Computed values

compound; symmetry; system; functional; remark; result
ThCr2Si2-type YIr2Si2; -; (001) top surface, current in that plane and perpendicular to [100], single crystal with fully diffuse surfaces; r2SCAN + a Boltzmann size-effect model; "not checked against measurements; its bulk resistivity comes from a calculation that missed its lab check"; "resistivity of a 5 nm wide square wire at 295 K 74.6 uOhm cm; resistivity of a 10 nm wide square wire at 295 K 49.9 uOhm cm; resistivity of a 20 nm wide square wire at 295 K 37.1 uOhm cm"
LuPd2Si2; I4/mmm; (100) top surface, current in that plane and perpendicular to [010], single crystal with fully diffuse surfaces; r2SCAN + a Boltzmann size-effect model; "not checked against measurements; its bulk resistivity comes from a calculation that missed its lab check"; "resistivity of a 5 nm wide square wire at 295 K 20.9 uOhm cm; resistivity of a 10 nm wide square wire at 295 K 15.0 uOhm cm; resistivity of a 20 nm wide square wire at 295 K 12.0 uOhm cm"
beta1-NiZn; P4/mmm; (101) top surface, current in that plane and perpendicular to [010], single crystal with fully diffuse surfaces; r2SCAN + a Boltzmann size-effect model; "not checked against measurements; its bulk resistivity comes from a calculation that missed its lab check"; "resistivity of a 5 nm wide square wire at 295 K 22.4 uOhm cm; resistivity of a 10 nm wide square wire at 295 K 12.9 uOhm cm; resistivity of a 20 nm wide square wire at 295 K 8.04 uOhm cm"
MoIr3; P63/mmc; (10-10) top surface, current along [0001], single crystal with fully diffuse surfaces; r2SCAN + a Boltzmann size-effect model; "not checked against measurements; its bulk resistivity comes from a calculation that missed its lab check"; "resistivity of a 5 nm wide square wire at 295 K 25.4 uOhm cm; resistivity of a 10 nm wide square wire at 295 K 20.1 uOhm cm; resistivity of a 20 nm wide square wire at 295 K 17.3 uOhm cm"
AuCu3-type YSn3; Pm-3m; (111) top surface, current in that plane and perpendicular to [10-1], single crystal with fully diffuse surfaces; r2SCAN + a Boltzmann size-effect model; "not checked against measurements; its bulk resistivity comes from a calculation that missed its lab check; the phonons aren't converged"; "resistivity of a 5 nm wide square wire at 295 K 44.7 uOhm cm; resistivity of a 10 nm wide square wire at 295 K 36.0 uOhm cm; resistivity of a 20 nm wide square wire at 295 K 31.8 uOhm cm"
LiIrAl2; Fm-3m; (001) top surface, current along [110], single crystal with fully diffuse surfaces; r2SCAN + a Boltzmann size-effect model; "not checked against measurements; its bulk resistivity comes from a calculation that missed its lab check"; "resistivity of a 5 nm wide square wire at 295 K 25.8 uOhm cm; resistivity of a 10 nm wide square wire at 295 K 17.8 uOhm cm; resistivity of a 20 nm wide square wire at 295 K 13.7 uOhm cm"
Al2CuMg; Cmcm; (100) top surface, current in that plane and perpendicular to [001], single crystal with fully diffuse surfaces; r2SCAN + a Boltzmann size-effect model; "not checked against measurements; its bulk resistivity comes from a calculation that missed its lab check"; "resistivity of a 5 nm wide square wire at 295 K 35.5 uOhm cm; resistivity of a 10 nm wide square wire at 295 K 22.8 uOhm cm; resistivity of a 20 nm wide square wire at 295 K 15.8 uOhm cm"
RuSb; Pnma; (001) top surface, current along [010], single crystal with fully diffuse surfaces; r2SCAN + a Boltzmann size-effect model; "not checked against measurements; its bulk resistivity comes from a calculation that missed its lab check"; "resistivity of a 5 nm wide square wire at 295 K 47.1 uOhm cm; resistivity of a 10 nm wide square wire at 295 K 41.1 uOhm cm; resistivity of a 20 nm wide square wire at 295 K 38.2 uOhm cm"
MgAg2Zn; Fm-3m; averaged over orientations, single crystal with fully diffuse surfaces; RPBE + a Boltzmann size-effect model; "not checked against measurements; its bulk resistivity comes from a calculation that missed its lab check"; "resistivity of a 5 nm wide square wire at 295 K 23.4 uOhm cm; resistivity of a 10 nm wide square wire at 295 K 14.5 uOhm cm; resistivity of a 20 nm wide square wire at 295 K 9.97 uOhm cm; resistivity of a 50 nm wide square wire at 295 K 7.28 uOhm cm"
B20 rhodium monosilicide; P213; averaged over orientations, single crystal with fully diffuse surfaces; PBEsol + a Boltzmann size-effect model; "not checked against measurements; its bulk resistivity comes from a calculation that missed its lab check; leaves out conduction by topological surface states"; "resistivity of a 5 nm wide square wire at 295 K 221 uOhm cm; resistivity of a 10 nm wide square wire at 295 K 145 uOhm cm; resistivity of a 20 nm wide square wire at 295 K 104 uOhm cm; resistivity of a 50 nm wide square wire at 295 K 79.6 uOhm cm"
YNi4Si; Cmmm; (001) top surface, current along [110], single crystal with fully diffuse surfaces, with the a axis shorter than b; r2SCAN + a Boltzmann size-effect model; "not checked against measurements; its bulk resistivity comes from a calculation that missed its lab check"; "resistivity of a 5 nm wide square wire at 295 K 31.0 uOhm cm; resistivity of a 10 nm wide square wire at 295 K 22.3 uOhm cm; resistivity of a 20 nm wide square wire at 295 K 17.9 uOhm cm"
damiaoite (PtIn2); -; (111) top surface, current in that plane and perpendicular to [10-1], single crystal with fully diffuse surfaces; r2SCAN + a Boltzmann size-effect model; "not checked against measurements; its bulk resistivity comes from a calculation that missed its lab check"; "resistivity of a 5 nm wide square wire at 295 K 23.6 uOhm cm; resistivity of a 10 nm wide square wire at 295 K 14.5 uOhm cm; resistivity of a 20 nm wide square wire at 295 K 9.97 uOhm cm"
Al3Ir; P63/mmc; (0001) top surface, current in that plane and perpendicular to [11-20], single crystal with fully diffuse surfaces; r2SCAN + a Boltzmann size-effect model; "not checked against measurements; its bulk resistivity comes from a calculation that missed its lab check; the lattice has imaginary phonons at 295 K in one or more functionals"; "resistivity of a 5 nm wide square wire at 295 K 114 uOhm cm; resistivity of a 10 nm wide square wire at 295 K 70.0 uOhm cm; resistivity of a 20 nm wide square wire at 295 K 46.7 uOhm cm"
SrAu5; P6/mmm; (0001) top surface, current in that plane and perpendicular to [11-20], single crystal with fully diffuse surfaces; r2SCAN + a Boltzmann size-effect model; "not checked against measurements; its bulk resistivity comes from a calculation that missed its lab check"; "resistivity of a 5 nm wide square wire at 295 K 59.0 uOhm cm; resistivity of a 10 nm wide square wire at 295 K 41.0 uOhm cm; resistivity of a 20 nm wide square wire at 295 K 31.6 uOhm cm"
delta-Ni2Al3; P-3m1; averaged over orientations, single crystal with fully diffuse surfaces; PBEsol + a Boltzmann size-effect model; "not checked against measurements; its bulk resistivity comes from a calculation that missed its lab check"; "resistivity of a 5 nm wide square wire at 295 K 33.7 uOhm cm; resistivity of a 10 nm wide square wire at 295 K 19.6 uOhm cm; resistivity of a 20 nm wide square wire at 295 K 12.4 uOhm cm; resistivity of a 50 nm wide square wire at 295 K 7.98 uOhm cm"
AuAl; P21/m; (100) top surface, current along [010], single crystal with fully diffuse surfaces; r2SCAN + a Boltzmann size-effect model; "not checked against measurements; its bulk resistivity comes from a calculation that missed its lab check"; "resistivity of a 5 nm wide square wire at 295 K 37.5 uOhm cm; resistivity of a 10 nm wide square wire at 295 K 25.9 uOhm cm; resistivity of a 20 nm wide square wire at 295 K 20.0 uOhm cm"
L12 NbRu3; Pm-3m; averaged over orientations, single crystal with fully diffuse surfaces; RPBE + a Boltzmann size-effect model; "not checked against measurements; its bulk resistivity comes from a calculation that missed its lab check"; "resistivity of a 5 nm wide square wire at 295 K 24.4 uOhm cm; resistivity of a 10 nm wide square wire at 295 K 19.1 uOhm cm; resistivity of a 20 nm wide square wire at 295 K 16.4 uOhm cm; resistivity of a 50 nm wide square wire at 295 K 14.9 uOhm cm"
Pd3In; Pm-3m; averaged over orientations, single crystal with fully diffuse surfaces; PBEsol + a Boltzmann size-effect model; "not checked against measurements; its bulk resistivity comes from a calculation that missed its lab check"; "resistivity of a 5 nm wide square wire at 295 K 30.9 uOhm cm; resistivity of a 10 nm wide square wire at 295 K 20.8 uOhm cm; resistivity of a 20 nm wide square wire at 295 K 15.6 uOhm cm; resistivity of a 50 nm wide square wire at 295 K 12.4 uOhm cm"
B1 lutetium monosulfide; -; (111) top surface, current in that plane and perpendicular to [10-1], single crystal with fully diffuse surfaces; r2SCAN + a Boltzmann size-effect model; "not checked against measurements; its bulk resistivity comes from a calculation that missed its lab check; the phonons aren't converged"; "resistivity of a 5 nm wide square wire at 295 K 45.2 uOhm cm; resistivity of a 10 nm wide square wire at 295 K 35.1 uOhm cm; resistivity of a 20 nm wide square wire at 295 K 30.4 uOhm cm"
LiIr; P-6m2; (10-10) top surface, current in that plane and perpendicular to [-12-10], single crystal with fully diffuse surfaces; r2SCAN + a Boltzmann size-effect model; "not checked against measurements; its bulk resistivity comes from a calculation that missed its lab check"; "resistivity of a 5 nm wide square wire at 295 K 5040 uOhm cm; resistivity of a 10 nm wide square wire at 295 K 3040 uOhm cm; resistivity of a 20 nm wide square wire at 295 K 2070 uOhm cm"
D022 Al3Hf; -; (101) top surface, current in that plane and perpendicular to [010], single crystal with fully diffuse surfaces, D022 structure; r2SCAN + a Boltzmann size-effect model; "not checked against measurements; its bulk resistivity comes from a calculation that missed its lab check"; "resistivity of a 5 nm wide square wire at 295 K 41.6 uOhm cm; resistivity of a 10 nm wide square wire at 295 K 25.6 uOhm cm; resistivity of a 20 nm wide square wire at 295 K 17.5 uOhm cm"
Ti5Si3; P63/mcm; (10-11) top surface, current in that plane and perpendicular to [-12-10], single crystal with fully diffuse surfaces; r2SCAN + a Boltzmann size-effect model; "not checked against measurements; its bulk resistivity comes from a calculation that missed its lab check"; "resistivity of a 5 nm wide square wire at 295 K 95.2 uOhm cm; resistivity of a 10 nm wide square wire at 295 K 71.0 uOhm cm; resistivity of a 20 nm wide square wire at 295 K 59.3 uOhm cm"
LiRhAl2; Fm-3m; (111) top surface, current in that plane and perpendicular to [10-1], single crystal with fully diffuse surfaces; r2SCAN + a Boltzmann size-effect model; "not checked against measurements; its bulk resistivity comes from a calculation that missed its lab check"; "resistivity of a 5 nm wide square wire at 295 K 24.8 uOhm cm; resistivity of a 10 nm wide square wire at 295 K 16.5 uOhm cm; resistivity of a 20 nm wide square wire at 295 K 12.4 uOhm cm"
Cu3Sn; P63/mmc; (11-20) top surface, current in that plane and perpendicular to [0001], single crystal with fully diffuse surfaces; r2SCAN + a Boltzmann size-effect model; "not checked against measurements; its bulk resistivity comes from a calculation that missed its lab check"; "resistivity of a 5 nm wide square wire at 295 K 27.1 uOhm cm; resistivity of a 10 nm wide square wire at 295 K 17.2 uOhm cm; resistivity of a 20 nm wide square wire at 295 K 12.2 uOhm cm"